DFT results

## tetragonal Ca4AsSe2Cl (No. 139)
MVS results
remark: doubtful
effective mass of electrons: 0.42 m_0

## monoclinic RbNaI2O6 (No. 6)
r2SCAN results
effective mass of electrons: 0.49 m_0